Calculated properties

r2SCAN+rVV10 gives Na$_{2}$PaPuSe$_{4}$ (P2/m) an atomic volume of 26.1 Å³/atom.
r2SCAN gives W2Rh2Pt (C2/c) an atomic volume of 14.8 Å³/atom.
r2SCAN+rVV10 gives Rb$_{3}$U$_{3}$SnSe$_{8}$ (R-3m) an atomic volume of 33.0 Å³/atom.
r2SCAN gives Ni$_{6}$Ge$_{2}$H (Fm-3m) an atomic volume of 10.0 Å³/atom.
r2SCAN+rVV10 gives K$_{3}$Ce$_{3}$MgSe$_{8}$ (R-3m) an atomic volume of 30.9 Å³/atom.
r2SCAN+U gives Sr$_{2}$Cr$_{2}$O$_{7}$ (C2/m) an atomic volume of 16.2 Å³/atom.
r2SCAN gives NbNi$_{14}$Sb (P4/mmm) an atomic volume of 11.4 Å³/atom.
r2SCAN gives Na$_{4}$OsN$_{3}$ (Cc) an atomic volume of 16.1 Å³/atom.